First-principles data

1. polar orthorhombic (Pca21) Hf<sub>0.5</sub>Zr<sub>0.5</sub>O<sub>2</sub> with Ca on 3.12% of the cation sites and compensating vacancies on 1.56% of the O sites, (111) film at +2% biaxial strain, one quasi-random Zr16Hf15CaO63 cell, lowest unconstrained path found for polarization reversal in 32 formula units: r2SCAN+rVV10 (remark: not checked against measurements) transition-state energy for polarization switching, relative to the initial polar state 25.1 meV per formula unit
2. adlayer of CN on the Si-terminated (110) surface of Mo<sub>5</sub>Si<sub>3</sub>, 1.01 nm² cell: rev-vdW-DF2 (remark: not checked against measurements; the surface itself rearranges) adlayer formation energy per adsorbate at 9.9 nm⁻², from CH<sub>4</sub>(g), NH<sub>3</sub>(g) and H<sub>2</sub>(g) 2.79 eV, adlayer formation energy per adsorbate at 10.9 nm⁻², from CH<sub>4</sub>(g), NH<sub>3</sub>(g) and H<sub>2</sub>(g) 2.90 eV
3. bare Cu(111), reaction RuO4 → RuO3* + O* at a full inhibitor layer of 1-hexyne (bound by BuCCH → C6H9* + ½ H2; 6.1 per nm²), 1.48 nm² cell, gas at 10 Pa: transition-state theory on r2SCAN+rVV10 (remark: not checked against measurements; each molecule is taken to wait as the bound ion; from a constrained structure, not a true saddle; the adsorbed precursor is ionized, so this holds only at about one per cell; the inhibitors move aside, over an unknown barrier; the rate leaves out the wait in a deeper state, so may be far too fast; the top may be a constrained point on the way into the layer; with estimated vibrations) Arrhenius E<sub>a</sub> of the reaction from the adsorbed state at 250 °C 1.09 eV, log10 of the prefactor of the reaction from the adsorbed state in s⁻¹ at 250 °C 12.1, log10 of the rate constant from the adsorbed state in s⁻¹ at 250 °C 1.5
4. Ce-doped m-ZrO<sub>2</sub> (P21/c), 9.38 cat% Ce, stress-free, one quasi-random Zr29Ce3O64 cell: DFT (PBEsol) pseudocubic short-axis length 5.176 Å, intermediate-length cell edge in the pseudocubic setting 5.232 Å, longest pseudocubic axis 5.340 Å
5. diamond cubic silicon, Tl<sub>Si</sub>: DFT (r2SCAN) unpaired-spin count for q = 0 1, unpaired-spin count for q = -1 0.0, Tl local moment for q = 0 (PAW sphere) 0.08 μ_B
6. iridium (Ir) (space group Fm-3m, no. 225), in shear on (110) along [001], other stresses relaxed: DFT (r2SCAN) (remark: past the first instability in r2SCAN) minimum acoustic wave modulus ρv_min² (14% shear strain) 70.6 GPa, minimum acoustic wave modulus ρv_min² (21% shear strain) -7.6 GPa
7. gas-phase reaction CrCl4 → CrCl3 + Cl: CCSD(T)//PBE0-D3(BJ) (remark: a large T1 diagnostic) BDE_298 238.4 kJ mol⁻¹
8. gas-phase dissociation AlCl2(OEt)⁻ → AlCl(OEt) + Cl⁻: ωB97M-V//ωB97X-D3(BJ) (remark: not checked against measurements) energy change on dissociation at 0 K 2.34 eV
9. Bi substituting for Al at the Σ7 (321)[-111] symmetric tilt grain boundary in fcc Al, one Bi atom per 0.30 nm² of boundary, pulled along its normal at 0 K with the lateral lattice held, 52-site bicrystal 4.9 Å across at its narrowest with boundaries 14 Å apart: DFT (r2SCAN) (remark: not checked against measurements; the boundary with Bi gave way in part first, so it may depend much on the loading steps) segregation-induced change in ideal GB tensile strength relative to the clean GB -37.3 %
10. reaction Ni(tmeda)* + O* → Ni(CH3N(CH3)CH2CHN(CH3)CH3)* + OH* on Ni(111), tmeda: tetramethylethylenediamine: RPBE//rev-vdW-DF2 (remark: a lower minimum lies just before the saddle) activation energy relative to the separately adsorbed reactants 1.85 eV
11. yttrium-doped wurtzite Al<sub>0.83</sub>Sc<sub>0.17</sub>N (4.17% of cation sites), stress-free, one quasi-random Al38Sc8Y2N48 cell, uniform polarization reversal through the layered hexagonal structure: DFT (PBEsol) (remark: the same calculation in r2SCAN+rVV10 missed its lab check; real films switch at far lower fields) intrinsic coercive field from the maximum slope of the switching path, forward 17.3 MV/cm, E<sub>c</sub>,int from the path's maximum slope, backward direction 17.2 MV/cm
12. H on S's site in free-standing monolayer 2H-WS2: hybrid DFT (HSE06) (remark: such sites, shapes and spins missed their lab check) net magnetic moment from spin at q = +1 0.0 μ_B, nearest-neighbour H–W distance in charge state +1 2.04 Å, Bader charge on H (q = +1) -0.43 e, net magnetic moment from spin at q = 0 1 μ_B, nearest-neighbour H–W distance in charge state 0 1.91 Å, Bader charge on H (q = 0) -0.41 e
13. wurtzite zinc oxide (space group P6<sub>3</sub>mc, no. 186), (Cu<sub>Zn</sub>–N<sub>O</sub>) defect complex, charge 0, spin 1, about C1 symmetry, nucleus: Zn with 1 N at 1.96 Å and 3 O at 1.97 to 2.00 Å, 3.16 Å from the atom with the most spin: PBEsol on HSE06 geometries (remark: the isotropic part lacks core polarization) ⁶⁷Zn Fermi contact parameter a -7.20 MHz, axial component (A∥ − A<sub>iso</sub>)/2 of the ⁶⁷Zn hyperfine tensor 1.33 MHz
14. (2×2)-O/Ru(0001) (0.25 ML, hcp hollow), C atom (in C14H17Ru; bonded to 2 H and C, and to 2 Ru of the surface) of the adsorbed product of the step Ru(EtCp)2 → C14H17Ru* + H* (Ru(EtCp)2 dissociates at a C-H bond of an ethyl's CH3), coverage 0.99 per nm²: r2SCAN ΔSCF on r2SCAN+rVV10 geometries (remark: its lab check passed, but had no case like this; the product may have lower forms) binding energy of the C 1s photoemission line (zero at the Fermi level, calibrated using one measured line) 283.49 eV
15. Zr<sub>3</sub>Al (space group Pm-3m, no. 221), V<sub>Zr</sub>: DFT (PBEsol) (remark: the same calculation in r2SCAN missed its lab check on diffusion in compounds) effective formation energy at 300 °C and exact stoichiometry 2.16 eV
16. underdense amorphous InGaZnO<sub>4</sub> of density 5.53 g/cm³, O atom (neighbours Zn at 1.91 Å (which has 4 O), In at 2.04 Å (4 O), In at 2.09 Å (4 O); 1.81 Å from the defect) at an O vacancy (charge +1; the missing O was bonded to 3 In and 1 Zn; nearest metals In at 1.9 Å, Zn at 2.2 Å, In at 2.5 Å, In at 2.8 Å and In at 2.9 Å): LAK on r2SCAN geometries (remark: not checked against measurements; a learned potential made the glass; this form is never the stable one in HSE06) isotropic hyperfine interaction constant of the ¹⁷O nucleus -80.0 MHz, principal ¹⁷O hyperfine coupling constant of smallest magnitude -71.0 MHz, intermediate-magnitude principal component of the oxygen-17 hyperfine interaction -71.0 MHz, principal ¹⁷O HFCC (largest in magnitude) -98.0 MHz